{"formula": "Cd2Hg2ZnSe5", "sg": "Cm, monoclinic", "xc": "r2SCAN", "reciprocal of the direction-averaged inverse hole effective mass [m_e]": 0.114}
{"formula": "LaCmCl6", "sg": "P-6", "xc": "MS0", "reciprocal of the direction-averaged inverse hole effective mass [m_e]": 2.498, "largest atomic spin magnetic moment [μ_B]": 6.603, "enthalpy of mixing ΔH_mix relative to CmCl3 and LaCl3 in the P63/m structure [meV/atom]": 4.332}
{"formula": "Al3GaTeSeS2", "sg": "Pm, monoclinic", "xc": "r2SCAN", "reciprocal of the direction-averaged inverse hole effective mass [m_e]": 1.019, "polycrystalline shear modulus in the Voigt-Reuss-Hill approximation [GPa]": 17.54, "modulus of elasticity (Hill average) [GPa]": 45.85, "highest zone-center phonon frequency of the computed cell [cm⁻¹]": 453.9, "νH": 0.307, "speed of sound (longitudinal, polycrystalline) [km s⁻¹]": 4.345}
{"formula": "SrZn2F6", "sg": "C2/m, monoclinic", "xc": "HISS", "remark": "doubtful", "reciprocal of the direction-averaged inverse hole effective mass [m_e]": 3.817}
{"formula": "CaHgI2", "sg": "R-3m, rhombohedral", "xc": "WC", "remark": "doubtful: it relaxed to a cell whose proportions differ from the given one's by over 8%", "reciprocal of the direction-averaged inverse hole effective mass [m_e]": 0.424, "polycrystalline shear modulus in the Voigt-Reuss-Hill approximation [GPa]": 6.67, "modulus of elasticity (Hill average) [GPa]": 16.40, "single-crystal elastic constant C11 [GPa]": 21.72, "single-crystal elastic constant C12 [GPa]": 5.03}
{"formula": "SiGe3S8", "sg": "P1", "xc": "HSE06+D3(BJ)", "remark": "doubtful", "reciprocal of the direction-averaged inverse hole effective mass [m_e]": 1.425}
{"formula": "SnCl2", "sg": "C2/m", "xc": "r2SCAN", "reciprocal of the direction-averaged inverse hole effective mass [m_e]": 1.585}
{"formula": "CuAsO2", "sg": "P-1, triclinic", "xc": "rVV10", "remark": "doubtful", "reciprocal of the direction-averaged inverse hole effective mass [m_e]": 1.011}
{"formula": "SiAsS", "sg": "P-1, triclinic", "case": "isolated sheet, layer count 1", "xc": "HLE17", "reciprocal of the direction-averaged inverse hole effective mass [m_e]": 2.498}
{"formula": "CuAuB2S4", "sg": "P1, triclinic", "xc": "TASK", "reciprocal of the direction-averaged inverse hole effective mass [m_e]": 1.072}
{"formula": "SrCaRuH6", "sg": "F-43m, cubic", "xc": "WC", "remark": "doubtful", "reciprocal of the direction-averaged inverse hole effective mass [m_e]": 9.107}
{"formula": "Cu2HfS3", "sg": "P21/m, monoclinic", "xc": "optB88-vdW", "reciprocal of the direction-averaged inverse hole effective mass [m_e]": 0.539}
{"formula": "MgLaCuP2", "sg": "P3m1, trigonal", "xc": "mBEEF", "reciprocal of the direction-averaged inverse hole effective mass [m_e]": 0.464}
{"formula": "InGaSe3", "sg": "C2/m, monoclinic", "case": "isolated sheet, thickness of 2 layers", "xc": "r2SCAN", "remark": "doubtful", "reciprocal of the direction-averaged inverse hole effective mass [m_e]": 1.756}
{"formula": "SrCrMn2F8", "sg": "Cmmm, orthorhombic", "xc": "r2SCAN+rVV10", "remark": "not the ground state; doubtful", "reciprocal of the direction-averaged inverse hole effective mass [m_e]": 3.393}
{"formula": "HfTeHI", "sg": "R3m", "case": "sheet, 1 layer", "xc": "SCAN", "reciprocal of the direction-averaged inverse hole effective mass [m_e]": 0.683}
{"formula": "Rb4RhO4", "sg": "C2/m, monoclinic", "xc": "r2SCAN", "remark": "doubtful", "reciprocal of the direction-averaged inverse hole effective mass [m_e]": 5.873}
{"formula": "SrPb2Te2Se", "sg": "C2", "xc": "PBEsol", "remark": "doubtful", "reciprocal of the direction-averaged inverse hole effective mass [m_e]": 0.214}
{"formula": "InGaSTe", "sg": "R3m", "case": "sheet, 2 layers", "xc": "r2SCAN+D3(BJ)-ATM+SOC", "reciprocal of the direction-averaged inverse hole effective mass [m_e]": 0.186}
{"formula": "Na2BaSiSe4", "sg": "I-42m, tetragonal", "xc": "r2SCAN", "reciprocal of the direction-averaged inverse hole effective mass [m_e]": 1.023}
{"formula": "K2LiRhF6", "sg": "Fm-3m, cubic", "xc": "PBEsol", "remark": "doubtful", "reciprocal of the direction-averaged inverse hole effective mass [m_e]": 4.883}
{"formula": "InAlSe2", "sg": "C2/c", "xc": "LDA", "reciprocal of the direction-averaged inverse hole effective mass [m_e]": 0.453}
{"formula": "InGa2Te2Se", "sg": "Cm, monoclinic", "case": "isolated sheet, thickness of 2 layers", "xc": "rev-vdW-DF2", "reciprocal of the direction-averaged inverse hole effective mass [m_e]": 0.486}
{"formula": "Ag4TeSeS6", "sg": "P1, triclinic", "xc": "MS1", "remark": "doubtful", "reciprocal of the direction-averaged inverse hole effective mass [m_e]": 1.143}
{"formula": "CdHg2Zn2Se5", "sg": "I-4m2", "xc": "r2SCAN", "reciprocal of the direction-averaged inverse hole effective mass [m_e]": 0.129}
{"formula": "AlSiO3", "sg": "P-31m, trigonal", "xc": "TASK", "reciprocal of the direction-averaged inverse hole effective mass [m_e]": 1.010}
{"formula": "Cu2SiTe3", "sg": "Fdd2, orthorhombic", "xc": "r2SCAN", "reciprocal of the direction-averaged inverse hole effective mass [m_e]": 0.166}
{"formula": "Ca2HgI4", "sg": "R-3m, rhombohedral", "xc": "rVV10", "reciprocal of the direction-averaged inverse hole effective mass [m_e]": 0.618, "polycrystalline shear modulus in the Voigt-Reuss-Hill approximation [GPa]": 7.38, "modulus of elasticity (Hill average) [GPa]": 18.86, "single-crystal elastic constant C11 [GPa]": 28.51, "single-crystal elastic constant C12 [GPa]": 8.33}
{"formula": "Li2Ba2PSb", "sg": "P-6m2, hexagonal", "xc": "SCAN+rVV10", "reciprocal of the direction-averaged inverse hole effective mass [m_e]": 0.327}
{"formula": "Ba2LaAcO4I2", "sg": "Amm2, orthorhombic", "xc": "mBJ", "remark": "doubtful", "reciprocal of the direction-averaged inverse hole effective mass [m_e]": 2.586}
{"formula": "SiGe3C4", "sg": "Cm", "xc": "r2SCAN", "reciprocal of the direction-averaged inverse hole effective mass [m_e]": 0.502, "mixing enthalpy with respect to P63mc SiC and P63mc GeC [meV/atom]": 9.360}
{"formula": "CsNaPo", "sg": "P4/nmm", "xc": "LDA", "reciprocal of the direction-averaged inverse hole effective mass [m_e]": 0.668, "polycrystalline shear modulus in the Voigt-Reuss-Hill approximation [GPa]": 7.52, "modulus of elasticity (Hill average) [GPa]": 19.77, "single-crystal elastic constant C11 [GPa]": 30.95, "single-crystal elastic constant C12 [GPa]": 8.29}